First-principles data

At the DFT-r2SCAN level, CaMn₂C₂ (space group Fddd, no. 70) shows a real part of the relative permittivity at 633 nm of 4.2 and an imaginary permittivity ε″ at 633 nm of 14.
According to DFT-r2SCAN, Sc2AsSe (space group P4/mmm) has a real part of the relative permittivity at 633 nm of 5.3 and an imaginary permittivity ε″ at 633 nm of 6.0.
According to DFT-r2SCAN, BaIrAl (space group Pnma, no. 62) has a real part of the relative permittivity at 633 nm of -0.44 and an imaginary permittivity ε″ at 633 nm of 19.
At the DFT-r2SCAN level, MgZnAl₄ (space group Cmc2₁, no. 36) shows a real part of the relative permittivity at 633 nm of -40 and an imaginary permittivity ε″ at 633 nm of 30.
At the DFT-r2SCAN level, YSc₃Se₄ (space group Cmmm, no. 65) shows a real part of the relative permittivity at 633 nm of -3.7 and an imaginary permittivity ε″ at 633 nm of 2.5.
According to DFT-r2SCAN, ZrIrPdGa (space group I-4m2) has a real part of the relative permittivity at 633 nm of 9.1 and an imaginary permittivity ε″ at 633 nm of 28.
According to DFT-r2SCAN, Ti₂TaPt₅ (space group Ibam, no. 72) has a real part of the relative permittivity at 633 nm of 12 and an imaginary permittivity ε″ at 633 nm of 23.
At the DFT-r2SCAN level, La2B3Br (space group P-6m2) shows a real part of the relative permittivity at 633 nm of 5.0 and an imaginary permittivity ε″ at 633 nm of 13.
At the DFT-r2SCAN level, BaIn₄ (space group I4/mmm, no. 139) shows a real part of the relative permittivity at 633 nm of -0.75 and an imaginary permittivity ε″ at 633 nm of 26.
At the DFT-r2SCAN level, CaNbPd₆ (space group P4/mmm, no. 123) shows a real part of the relative permittivity at 633 nm of -0.54 and an imaginary permittivity ε″ at 633 nm of 37.
At the DFT-r2SCAN level, Ba₂PdCmO₆ (space group Fm3̄m, no. 225) shows a real part of the relative permittivity at 633 nm of 2.3 and an imaginary permittivity ε″ at 633 nm of 2.1.
At the DFT-r2SCAN level, ScAuGa (space group P6̄2m, no. 189) shows a real part of the relative permittivity at 633 nm of 6.9 and an imaginary permittivity ε″ at 633 nm of 25.
According to DFT-r2SCAN, IrSn (space group P6/mmm, no. 191) has a real part of the relative permittivity at 633 nm of 11 and an imaginary permittivity ε″ at 633 nm of 11.
At the DFT-r2SCAN level, Sn₂PSe (space group R3̄m, no. 166) shows a real part of the relative permittivity at 633 nm of 15 and an imaginary permittivity ε″ at 633 nm of 48.
At the DFT-r2SCAN level, Nb₂Pd (space group Fmmm, no. 69) shows a real part of the relative permittivity at 633 nm of -10 and an imaginary permittivity ε″ at 633 nm of 32.
At the DFT-r2SCAN level, BaGa2Sn2 (space group I4/mmm) shows a real part of the relative permittivity at 633 nm of 7.8 and an imaginary permittivity ε″ at 633 nm of 21.